Relaxed structures from a DFT study of P substituting for Cu at the metastable form of the coincidence interface of Al-terminated θ-CuAl2(001) with Ta-terminated WC-type TaN(0001)

They can include metastable forms and reference structures, such as a clean host or a free molecule. Learned potentials proposed many of the starting structures, and made any amorphous part.

A periodic cell (Al62Cu30N45PTa60), relaxed in r2SCAN with the first 48 atoms held:
198
Lattice="6.0007 6.0007 0 -12.0015 6.0007 0 -0.606 -0.1212 23.9864" pbc="T T T"
Cu -1.66 2.664 0.039
Cu 0.031 4.351 0.043
Al -8.391 5.079 0.221
Al -3.814 6.517 0.208
Al -0.982 6.486 0.233
Al 1.763 6.913 0.218
Al -7.09 9.76 0.18
Al -3.794 3.675 0.252
Al -6.525 7.131 0.318
Al -4.448 9.22 0.32
Al 0.665 2.027 0.424
Al 2.387 4.179 0.419
Al 4.504 6.298 0.414
Al -0.2 8.895 1.339
N -9.244 5.205 20.308
N -4.458 6.418 20.344
N -7.236 7.208 20.335
N -5.248 9.198 20.336
N -0.849 2.811 20.407
N -3.647 3.6 20.357
N -6.449 4.395 20.377
N 1.171 4.793 20.398
N -1.64 5.608 20.356
N -12.043 5.995 20.354
N 3.167 6.791 20.399
N 0.359 7.603 20.383
N -10.034 8.004 20.353
N -2.434 8.411 20.378
N -8.046 10.007 20.364
Ta -4.007 1.992 21.831
Ta -2.058 4.021 21.84
Ta -4.83 4.807 21.794
Ta -7.667 5.622 21.779
Ta -0.032 5.969 21.827
Ta -10.415 6.375 21.762
Ta -2.847 6.792 21.793
Ta -8.406 8.381 21.798
Ta -3.663 9.628 21.781
Ta -6.42 10.367 21.802
Ta -1.217 1.165 21.878
Ta 0.796 3.179 21.876
Ta 2.786 5.175 21.927
Ta -5.641 7.603 21.858
Ta -0.816 8.777 21.917
Cu -6.507 4.689 23.848
Cu -2.725 8.471 23.845
Cu -11.469 5.581 23.948
Cu -9.609 7.434 23.943
Cu -5.785 10.905 1.945
Cu -2.825 1.992 1.959
Cu -5.314 5.316 2.035
Cu 0.66 5.517 1.968
Cu -2.628 8.017 2.029
Cu -8.243 8.465 1.952
Al -1.3 3.967 2.463
Al -9.681 6.344 2.527
Al -0.54 1.167 3.015
Al 1.479 3.211 3.027
Al -7.726 4.377 3.191
Al -4.568 9.169 3.24
Al -4.56 3.188 3.343
Al -3.261 5.949 3.288
Al -6.513 7.236 3.251
Al 2.55 6.118 3.355
Al -0.518 7.256 3.357
Al -7.604 10.27 3.393
Cu -2.493 2.244 4.307
Cu 0.428 5.184 4.317
Cu -8.613 8.127 4.312
Cu -5.478 11.241 4.323
Cu -5.571 5.228 4.365
Cu -2.576 8.219 4.37
Al -0.451 3.134 5.439
Al 4.463 6.179 5.546
Al -10.609 7.232 5.536
Al -4.618 7.268 5.538
Al -6.543 3.18 5.557
Al 2.452 4.214 5.565
Al -3.459 4.282 5.563
Al -7.647 6.159 5.562
Al -1.664 6.163 5.575
Al 1.425 7.264 5.587
Al -6.532 9.15 5.609
Al -3.519 10.257 5.586
Cu -2.444 2.202 6.686
Cu 0.408 5.147 6.706
Cu -5.554 5.215 6.716
Cu -8.623 8.191 6.75
Cu -2.591 8.229 6.794
Cu -5.565 11.225 6.779
Al -0.496 7.264 7.71
Al -4.492 3.197 7.784
Al -7.735 4.397 7.773
Al -7.787 10.359 7.801
Al -1.691 4.31 7.911
Al -4.638 9.044 7.886
Al -3.578 6.346 8.04
Al -6.646 7.146 8.013
Al 1.308 3.225 8.137
Al 2.278 6.276 8.1
Al -9.655 6.283 8.152
Al -0.562 1.122 8.252
Cu -2.626 2.291 9.035
Cu -5.447 5.095 9.046
Cu 0.143 5.362 9.098
Cu -5.681 10.853 9.135
Cu -8.54 8.389 9.157
P -0.751 8.844 9.52
Al -0.855 2.884 10.746
Al 0.637 7.272 10.735
Al -7.799 10.163 10.722
Al -3.696 3.604 10.804
Al 1.47 4.541 10.819
Al -9.474 5.21 10.805
Al -1.651 5.589 10.805
Al -4.439 6.421 10.797
Al -7.241 7.14 10.779
Al -10.229 7.849 10.803
Al -5.215 9.127 10.803
Al 3.337 6.769 10.865
Al -2.608 8.377 10.87
Cu -0.122 0.208 10.999
Al -6.532 4.604 11.039
Ta -4.033 1.987 13.101
Ta 0.769 3.199 13.103
Ta -2.022 3.988 13.097
Ta -4.817 4.787 13.136
Ta 2.783 5.204 13.1
Ta -7.678 5.623 13.117
Ta -0.025 5.988 13.121
Ta -10.432 6.407 13.146
Ta -2.821 6.784 13.105
Ta -5.634 7.587 13.083
Ta -8.438 8.422 13.084
Ta -0.826 8.786 13.142
Ta -3.625 9.599 13.12
Ta -6.41 10.395 13.118
Ta -1.223 1.211 13.166
N -0.84 2.817 14.598
N -3.639 3.598 14.583
N -6.445 4.402 14.58
N 1.172 4.801 14.582
N -9.25 5.203 14.594
N -1.636 5.606 14.578
N -12.044 6.009 14.591
N -4.441 6.41 14.58
N 3.162 6.803 14.591
N -7.247 7.219 14.566
N 0.36 7.598 14.586
N -10.037 8.019 14.578
N -2.432 8.397 14.581
N -5.237 9.201 14.571
N -8.035 10.012 14.57
Ta -1.238 1.204 16.035
Ta -4.036 1.998 16.026
Ta 0.765 3.206 16.027
Ta -2.036 4.001 16.023
Ta -4.836 4.798 16.02
Ta 2.765 5.202 16.027
Ta -7.636 5.601 16.014
Ta -0.033 5.999 16.024
Ta -10.438 6.405 16.02
Ta -2.835 6.798 16.018
Ta -5.636 7.601 16.007
Ta -8.436 8.406 16.008
Ta -0.834 8.798 16.024
Ta -3.636 9.598 16.015
Ta -6.437 10.403 16.015
N -0.839 2.806 17.488
N -3.639 3.6 17.476
N -6.439 4.399 17.47
N 1.163 4.803 17.486
N -9.239 5.202 17.458
N -1.636 5.602 17.476
N -12.046 6.006 17.472
N -4.44 6.403 17.465
N 3.16 6.803 17.489
N -7.239 7.206 17.458
N 0.362 7.602 17.482
N -10.042 8.012 17.468
N -2.435 8.401 17.471
N -5.241 9.202 17.46
N -8.043 10.008 17.47
Ta -1.239 1.202 18.948
Ta -4.038 1.996 18.938
Ta 0.762 3.202 18.945
Ta -2.037 3.999 18.933
Ta -4.839 4.798 18.92
Ta 2.763 5.201 18.948
Ta -7.636 5.598 18.905
Ta -0.034 6 18.937
Ta -10.44 6.403 18.905
Ta -2.835 6.801 18.92
Ta -5.638 7.6 18.912
Ta -8.438 8.403 18.913
Ta -0.836 8.799 18.943
Ta -3.635 9.598 18.906
Ta -6.44 10.401 18.915

A periodic cell (Al62Cu31N45Ta60), relaxed in r2SCAN with the first 48 atoms held:
198
Lattice="6.0007 6.0007 0 -12.0015 6.0007 0 -0.606 -0.1212 23.9864" pbc="T T T"
Cu -1.66 2.664 0.039
Cu 0.031 4.351 0.043
Al -8.391 5.079 0.221
Al -3.814 6.517 0.208
Al -0.982 6.486 0.233
Al 1.763 6.913 0.218
Al -7.09 9.76 0.18
Al -3.794 3.675 0.252
Al -6.525 7.131 0.318
Al -4.448 9.22 0.32
Al 0.665 2.027 0.424
Al 2.387 4.179 0.419
Al 4.504 6.298 0.414
Al -0.2 8.895 1.339
N -9.244 5.205 20.308
N -4.458 6.418 20.344
N -7.236 7.208 20.335
N -5.248 9.198 20.336
N -0.849 2.811 20.407
N -3.647 3.6 20.357
N -6.449 4.395 20.377
N 1.171 4.793 20.398
N -1.64 5.608 20.356
N -12.043 5.995 20.354
N 3.167 6.791 20.399
N 0.359 7.603 20.383
N -10.034 8.004 20.353
N -2.434 8.411 20.378
N -8.046 10.007 20.364
Ta -4.007 1.992 21.831
Ta -2.058 4.021 21.84
Ta -4.83 4.807 21.794
Ta -7.667 5.622 21.779
Ta -0.032 5.969 21.827
Ta -10.415 6.375 21.762
Ta -2.847 6.792 21.793
Ta -8.406 8.381 21.798
Ta -3.663 9.628 21.781
Ta -6.42 10.367 21.802
Ta -1.217 1.165 21.878
Ta 0.796 3.179 21.876
Ta 2.786 5.175 21.927
Ta -5.641 7.603 21.858
Ta -0.816 8.777 21.917
Cu -6.507 4.689 23.848
Cu -2.725 8.471 23.845
Cu -11.469 5.581 23.948
Cu -9.609 7.434 23.943
Cu -2.822 1.996 1.966
Cu -5.297 5.339 2.036
Cu 0.649 5.531 1.973
Cu -8.246 8.486 1.959
Cu -5.775 10.89 1.959
Cu -2.599 8.048 2.067
Al -1.309 3.974 2.478
Al -9.682 6.358 2.509
Al -0.554 1.167 3.016
Al 1.478 3.223 3.022
Al -7.723 4.381 3.206
Al -4.536 3.229 3.34
Al -3.267 5.997 3.333
Al -6.49 7.272 3.251
Al -4.538 9.168 3.286
Al 2.532 6.138 3.377
Al -0.496 7.288 3.399
Al -7.6 10.289 3.416
Cu -2.501 2.262 4.328
Cu 0.413 5.176 4.322
Cu -8.611 8.142 4.32
Cu -5.457 11.265 4.333
Cu -5.576 5.258 4.372
Cu -2.539 8.241 4.463
Al -0.468 3.145 5.487
Al -6.514 3.217 5.597
Al 2.463 4.243 5.576
Al -3.501 4.292 5.617
Al -7.642 6.183 5.566
Al -1.665 6.171 5.62
Al 4.471 6.219 5.564
Al -10.611 7.258 5.571
Al -4.564 7.307 5.591
Al 1.416 7.287 5.604
Al -6.503 9.155 5.621
Al -3.499 10.26 5.636
Cu -2.496 2.237 6.714
Cu 0.43 5.143 6.721
Cu -5.548 5.279 6.723
Cu -8.613 8.227 6.749
Cu -5.561 11.236 6.784
Cu -2.478 8.298 6.999
Al -0.409 7.178 7.718
Al -7.822 4.632 7.836
Al -7.742 10.356 7.81
Al -4.544 3.231 7.912
Al -1.7 4.342 7.921
Al -4.618 9.095 7.903
Al -6.61 7.268 7.977
Al 1.353 3.237 8.126
Al 2.353 6.234 8.1
Al -3.604 6.356 8.077
Al -0.545 1.147 8.189
Al -9.773 6.441 8.21
Cu -2.562 2.296 9.039
Cu -5.549 5.213 9.059
Cu 0.159 5.327 9.127
Cu -0.759 8.954 9.138
Cu -8.509 8.419 9.186
Cu -5.669 10.877 9.163
Al -7.181 7.067 10.742
Al 0.412 7.414 10.729
Al -7.791 10.202 10.73
Al -0.845 2.875 10.762
Al -3.737 3.584 10.782
Al 1.474 4.567 10.847
Al -9.452 5.202 10.798
Al -1.674 5.552 10.791
Al -4.427 6.427 10.814
Al -10.214 7.855 10.808
Al -2.468 8.383 10.821
Al -5.185 9.12 10.806
Al 3.216 6.799 10.87
Cu -0.151 0.254 10.995
Al -6.611 4.435 10.967
Ta -4.047 1.982 13.095
Ta 0.767 3.193 13.104
Ta -2.035 3.983 13.092
Ta -4.832 4.785 13.115
Ta 2.787 5.198 13.109
Ta -7.664 5.609 13.097
Ta -0.027 5.975 13.113
Ta -10.429 6.4 13.139
Ta -2.825 6.78 13.1
Ta -5.636 7.592 13.081
Ta -8.431 8.412 13.067
Ta -0.828 8.771 13.128
Ta -3.621 9.592 13.111
Ta -6.407 10.398 13.112
Ta -1.236 1.21 13.161
N -0.845 2.812 14.593
N -3.647 3.595 14.574
N -6.448 4.399 14.569
N 1.17 4.796 14.582
N -9.247 5.199 14.581
N -1.637 5.6 14.572
N -12.046 6.009 14.585
N -4.442 6.404 14.569
N 3.155 6.802 14.591
N -7.246 7.214 14.555
N 0.355 7.586 14.582
N -10.033 8.015 14.57
N -2.436 8.392 14.573
N -5.234 9.202 14.566
N -8.033 10.005 14.565
Ta -1.239 1.201 16.032
Ta -4.04 1.995 16.022
Ta 0.764 3.201 16.024
Ta -2.039 3.998 16.019
Ta -4.839 4.795 16.01
Ta 2.764 5.199 16.026
Ta -7.637 5.598 16.004
Ta -0.035 5.994 16.021
Ta -10.438 6.403 16.014
Ta -2.837 6.794 16.012
Ta -5.637 7.598 16.001
Ta -8.435 8.402 16.002
Ta -0.837 8.795 16.018
Ta -3.636 9.596 16.009
Ta -6.436 10.401 16.01
N -0.84 2.804 17.485
N -3.641 3.598 17.473
N -6.441 4.397 17.465
N 1.162 4.801 17.485
N -9.239 5.201 17.454
N -1.638 5.6 17.473
N -12.045 6.004 17.469
N -4.442 6.401 17.461
N 3.159 6.801 17.487
N -7.239 7.203 17.453
N 0.36 7.6 17.479
N -10.041 8.009 17.465
N -2.436 8.399 17.467
N -5.241 9.2 17.457
N -8.043 10.005 17.467
Ta -1.239 1.201 18.946
Ta -4.039 1.995 18.936
Ta 0.761 3.2 18.944
Ta -2.038 3.998 18.931
Ta -4.84 4.797 18.917
Ta 2.763 5.199 18.947
Ta -7.636 5.597 18.902
Ta -0.035 5.999 18.936
Ta -10.44 6.402 18.902
Ta -2.837 6.8 18.917
Ta -5.638 7.599 18.909
Ta -8.438 8.402 18.91
Ta -0.837 8.798 18.94
Ta -3.635 9.597 18.903
Ta -6.44 10.4 18.913

A periodic cell (Al62Cu30N45PTa60), relaxed in r2SCAN with the first 48 atoms held:
198
Lattice="6.0007 6.0007 0 -12.0015 6.0007 0 -0.606 -0.1212 23.9864" pbc="T T T"
Cu -1.66 2.664 0.039
Cu 0.031 4.351 0.043
Al -8.391 5.079 0.221
Al -3.814 6.517 0.208
Al -0.982 6.486 0.233
Al 1.763 6.913 0.218
Al -7.09 9.76 0.18
Al -3.794 3.675 0.252
Al -6.525 7.131 0.318
Al -4.448 9.22 0.32
Al 0.665 2.027 0.424
Al 2.387 4.179 0.419
Al 4.504 6.298 0.414
Al -0.2 8.895 1.339
N -9.244 5.205 20.308
N -4.458 6.418 20.344
N -7.236 7.208 20.335
N -5.248 9.198 20.336
N -0.849 2.811 20.407
N -3.647 3.6 20.357
N -6.449 4.395 20.377
N 1.171 4.793 20.398
N -1.64 5.608 20.356
N -12.043 5.995 20.354
N 3.167 6.791 20.399
N 0.359 7.603 20.383
N -10.034 8.004 20.353
N -2.434 8.411 20.378
N -8.046 10.007 20.364
Ta -4.007 1.992 21.831
Ta -2.058 4.021 21.84
Ta -4.83 4.807 21.794
Ta -7.667 5.622 21.779
Ta -0.032 5.969 21.827
Ta -10.415 6.375 21.762
Ta -2.847 6.792 21.793
Ta -8.406 8.381 21.798
Ta -3.663 9.628 21.781
Ta -6.42 10.367 21.802
Ta -1.217 1.165 21.878
Ta 0.796 3.179 21.876
Ta 2.786 5.175 21.927
Ta -5.641 7.603 21.858
Ta -0.816 8.777 21.917
Cu -6.507 4.689 23.848
Cu -2.725 8.471 23.845
Cu -11.469 5.581 23.948
Cu -9.609 7.434 23.943
Cu -2.838 2.021 1.946
Cu -8.238 8.458 1.949
Cu -5.783 10.895 1.912
Cu -5.309 5.332 2.049
Cu 0.649 5.529 1.973
Cu -2.596 8.038 2.056
Al -1.323 3.999 2.435
Al -9.669 6.341 2.535
Al -0.554 1.208 3
Al 1.488 3.244 3.005
Al -7.702 4.395 3.211
Al -6.485 7.238 3.245
Al -4.529 9.179 3.221
Al -4.547 3.227 3.346
Al -3.234 5.974 3.316
Al -7.662 10.351 3.306
Al 2.512 6.191 3.37
Al -0.502 7.289 3.385
Cu -5.465 11.268 4.229
Cu -2.487 2.309 4.295
Cu 0.426 5.198 4.329
Cu -8.573 8.165 4.301
Cu -5.531 5.243 4.402
Cu -2.541 8.246 4.438
Al -10.596 7.261 5.408
Al -6.499 9.16 5.397
Al -0.472 3.185 5.459
Al 4.445 6.222 5.494
Al -4.541 7.255 5.526
Al -6.541 3.23 5.572
Al 2.456 4.235 5.564
Al -3.405 4.303 5.626
Al -7.595 6.129 5.61
Al 1.402 7.346 5.579
Al -3.477 10.275 5.575
Al -1.617 6.236 5.672
Cu -5.535 11.246 6.636
Cu -2.476 2.249 6.727
Cu 0.423 5.221 6.728
Cu -8.609 8.167 6.707
Cu -5.441 5.24 6.765
Cu -2.598 8.294 6.977
Al -4.993 8.93 7.599
Al -0.256 1.476 7.678
Al -7.643 10.178 7.722
Al -0.424 7.448 7.792
Al 2.386 6.305 7.879
Al -4.319 3.181 7.997
Al -7.24 4.181 8.048
Al -9.454 6.135 7.954
Al -3.346 6.176 8.028
Al -1.436 4.045 8.15
Al -6.676 7.001 8.105
Al 1.444 3.421 8.269
Cu -5.456 10.937 9.02
Cu 0.274 5.614 9.116
Cu -3.309 9.714 9.066
Cu -5.211 5.093 9.155
P 4.46 6.137 9.17
Cu -8.518 8.295 9.151
Al -3.701 3.623 10.741
Al -0.848 2.812 10.777
Al -6.676 4.379 10.848
Al -1.623 5.555 10.767
Al -4.411 6.508 10.84
Al -7.173 7.131 10.819
Al 0.352 7.551 10.759
Al -10.222 7.914 10.833
Al -5.2 9.222 10.832
Al -7.904 10.111 10.792
Al 1.331 4.631 10.927
Al -9.387 5.317 10.863
Al 3.061 6.801 10.917
Al -2.419 8.347 10.866
Cu -12.061 6.074 11.04
Ta -4.051 1.994 13.094
Ta 0.751 3.189 13.133
Ta -2.042 3.99 13.079
Ta -4.842 4.79 13.106
Ta 2.779 5.185 13.133
Ta -7.649 5.602 13.095
Ta -0.029 5.978 13.133
Ta -10.441 6.398 13.147
Ta -2.825 6.777 13.108
Ta -5.635 7.598 13.099
Ta -8.447 8.397 13.114
Ta -0.828 8.784 13.096
Ta -6.426 10.383 13.137
Ta -1.245 1.202 13.152
Ta -3.628 9.591 13.15
N -0.855 2.81 14.594
N -3.651 3.6 14.568
N -6.449 4.399 14.568
N 1.156 4.796 14.598
N -9.248 5.202 14.589
N -1.64 5.594 14.577
N -12.057 6.003 14.593
N -4.444 6.402 14.569
N 3.15 6.804 14.594
N -7.248 7.208 14.57
N 0.359 7.593 14.58
N -10.046 8.01 14.593
N -2.434 8.391 14.576
N -5.237 9.199 14.587
N -8.044 9.999 14.591
Ta -1.245 1.2 16.034
Ta -4.042 1.996 16.023
Ta 0.757 3.2 16.036
Ta -2.043 3.997 16.02
Ta -4.84 4.795 16.009
Ta 2.758 5.199 16.036
Ta -7.639 5.597 16.01
Ta -0.039 5.995 16.027
Ta -10.443 6.4 16.024
Ta -2.837 6.794 16.015
Ta -5.639 7.596 16.011
Ta -8.44 8.399 16.019
Ta -0.837 8.795 16.017
Ta -3.636 9.595 16.017
Ta -6.441 10.399 16.024
N -0.845 2.803 17.489
N -3.643 3.598 17.473
N -6.441 4.396 17.466
N 1.158 4.801 17.491
N -9.24 5.2 17.459
N -1.641 5.599 17.476
N -12.05 6.004 17.475
N -4.442 6.4 17.463
N 3.156 6.801 17.49
N -7.241 7.201 17.46
N 0.359 7.601 17.48
N -10.046 8.007 17.473
N -2.436 8.398 17.469
N -5.242 9.199 17.464
N -8.047 10.005 17.476
Ta -1.241 1.201 18.949
Ta -4.04 1.996 18.937
Ta 0.759 3.2 18.948
Ta -2.04 3.998 18.933
Ta -4.84 4.796 18.918
Ta -7.636 5.596 18.904
Ta -0.036 5.999 18.938
Ta -10.442 6.401 18.906
Ta -2.837 6.799 18.919
Ta -5.638 7.598 18.913
Ta -8.439 8.401 18.916
Ta -0.837 8.798 18.941
Ta -3.636 9.596 18.907
Ta -6.441 10.399 18.918
Ta 2.761 5.199 18.951

A periodic cell (Al62Cu30N45PTa60), relaxed in r2SCAN with the first 48 atoms held:
198
Lattice="6.0007 6.0007 0 -12.0015 6.0007 0 -0.606 -0.1212 23.9864" pbc="T T T"
Cu -1.66 2.664 0.039
Cu 0.031 4.351 0.043
Al -8.391 5.079 0.221
Al -3.814 6.517 0.208
Al -0.982 6.486 0.233
Al 1.763 6.913 0.218
Al -7.09 9.76 0.18
Al -3.794 3.675 0.252
Al -6.525 7.131 0.318
Al -4.448 9.22 0.32
Al 0.665 2.027 0.424
Al 2.387 4.179 0.419
Al 4.504 6.298 0.414
Al -0.2 8.895 1.339
N -9.244 5.205 20.308
N -4.458 6.418 20.344
N -7.236 7.208 20.335
N -5.248 9.198 20.336
N -0.849 2.811 20.407
N -3.647 3.6 20.357
N -6.449 4.395 20.377
N 1.171 4.793 20.398
N -1.64 5.608 20.356
N -12.043 5.995 20.354
N 3.167 6.791 20.399
N 0.359 7.603 20.383
N -10.034 8.004 20.353
N -2.434 8.411 20.378
N -8.046 10.007 20.364
Ta -4.007 1.992 21.831
Ta -2.058 4.021 21.84
Ta -4.83 4.807 21.794
Ta -7.667 5.622 21.779
Ta -0.032 5.969 21.827
Ta -10.415 6.375 21.762
Ta -2.847 6.792 21.793
Ta -8.406 8.381 21.798
Ta -3.663 9.628 21.781
Ta -6.42 10.367 21.802
Ta -1.217 1.165 21.878
Ta 0.796 3.179 21.876
Ta 2.786 5.175 21.927
Ta -5.641 7.603 21.858
Ta -0.816 8.777 21.917
Cu -6.507 4.689 23.848
Cu -2.725 8.471 23.845
Cu -11.469 5.581 23.948
Cu -9.609 7.434 23.943
Cu -8.272 8.46 1.945
Cu -5.814 10.933 1.937
Cu -2.852 2.01 1.97
Cu 0.609 5.533 1.974
Cu -2.671 8.033 2.039
Cu -5.362 5.311 2.051
Al -1.351 3.985 2.477
Al -9.715 6.337 2.526
Al -0.586 1.191 3.03
Al 1.422 3.225 3.009
Al -7.784 4.351 3.19
Al -6.57 7.209 3.247
Al -4.628 9.172 3.223
Al 4.278 4.347 3.296
Al -3.319 5.948 3.301
Al -4.612 3.186 3.371
Al 2.437 6.175 3.397
Al -0.589 7.27 3.379
Cu -2.569 2.256 4.34
Cu 0.328 5.178 4.325
Cu -8.682 8.116 4.285
Cu -5.561 11.231 4.315
Cu -5.65 5.204 4.389
Cu -2.661 8.221 4.404
Al -6.664 9.159 5.412
Al -0.526 3.12 5.469
Al 2.347 4.174 5.535
Al 4.36 6.186 5.526
Al -10.68 7.211 5.515
Al -4.717 7.24 5.48
Al -3.562 4.276 5.618
Al -7.718 6.119 5.571
Al -1.776 6.182 5.607
Al 1.314 7.288 5.649
Al -0.647 9.15 5.565
Al -3.603 10.251 5.628
Cu -2.54 2.203 6.723
Cu 0.307 5.159 6.715
Cu -8.69 8.134 6.735
Cu -5.64 5.172 6.777
Cu -5.679 11.21 6.758
Cu -2.818 8.231 6.891
Al -5.323 8.77 7.63
Al 4.046 4.355 7.72
Al -7.606 4.231 7.821
Al -0.685 7.25 7.774
Al -4.584 3.317 7.941
Al -1.809 4.348 7.945
Al 1.247 3.207 8.122
Al -3.847 6.297 8.1
Al 2.193 6.281 8.114
Al -9.808 6.315 8.168
Al -0.675 1.098 8.273
Al -6.828 6.749 8.268
Cu -3.677 9.877 8.877
Cu -2.711 2.3 9.067
Cu 0.089 5.325 9.106
Cu -8.565 8.363 9.132
Cu -5.96 10.76 9.084
P -0.578 8.787 9.637
Al -0.861 2.902 10.747
Al -4.397 6.44 10.75
Al 0.773 7.196 10.735
Al -7.834 10.116 10.749
Al -3.68 3.611 10.843
Al 1.462 4.524 10.816
Al -6.419 4.762 10.844
Al -1.646 5.603 10.824
Al -10.228 7.85 10.821
Al -2.6 8.423 10.829
Al -5.204 9.201 10.828
Al -9.367 5.262 10.862
Al 3.419 6.744 10.865
Al -7.253 7.253 10.854
Cu -0.081 0.153 10.995
Ta -4.008 1.986 13.11
Ta 0.784 3.194 13.109
Ta -2.003 3.994 13.104
Ta -4.804 4.798 13.093
Ta 2.796 5.203 13.098
Ta -7.638 5.604 13.097
Ta -0.009 5.993 13.121
Ta -10.416 6.4 13.148
Ta -2.802 6.798 13.091
Ta -5.609 7.594 13.08
Ta -8.424 8.416 13.109
Ta -0.802 8.8 13.096
Ta -3.609 9.605 13.138
Ta -6.402 10.4 13.132
Ta -1.201 1.211 13.168
N -0.829 2.818 14.601
N -3.629 3.605 14.573
N -6.425 4.4 14.559
N 1.183 4.803 14.583
N -9.228 5.207 14.592
N -1.624 5.611 14.575
N -12.029 6.007 14.596
N -4.425 6.411 14.566
N 3.178 6.802 14.592
N -7.231 7.215 14.563
N 0.37 7.606 14.576
N -10.029 8.016 14.587
N -2.407 8.4 14.567
N -5.228 9.204 14.576
N -8.026 10.014 14.579
Ta -1.228 1.205 16.038
Ta -4.027 2.001 16.022
Ta 0.774 3.207 16.03
Ta -2.027 4.004 16.022
Ta -4.825 4.8 16.009
Ta 2.774 5.204 16.029
Ta -7.623 5.602 16.007
Ta -0.023 6.002 16.021
Ta -10.427 6.404 16.024
Ta -2.823 6.801 16.011
Ta -5.625 7.601 16.005
Ta -8.426 8.404 16.013
Ta -0.822 8.8 16.013
Ta -3.623 9.599 16.014
Ta -6.426 10.402 16.02
N -0.833 2.807 17.488
N -3.633 3.602 17.473
N -6.431 4.399 17.463
N 1.169 4.805 17.487
N -9.23 5.202 17.457
N -1.63 5.605 17.473
N -12.038 6.007 17.474
N -4.432 6.404 17.46
N 3.167 6.805 17.489
N -7.231 7.204 17.457
N 0.369 7.605 17.478
N -10.035 8.011 17.47
N -2.426 8.402 17.466
N -5.232 9.201 17.46
N -8.037 10.008 17.472
Ta -1.235 1.203 18.949
Ta -4.035 1.997 18.937
Ta 0.765 3.202 18.946
Ta -2.034 4 18.932
Ta -4.835 4.798 18.916
Ta 2.766 5.201 18.949
Ta -7.631 5.597 18.904
Ta -0.031 6.001 18.936
Ta -10.436 6.403 18.906
Ta -2.832 6.801 18.917
Ta -5.634 7.6 18.911
Ta -8.434 8.403 18.914
Ta -0.832 8.8 18.939
Ta -3.63 9.598 18.905
Ta -6.436 10.401 18.916
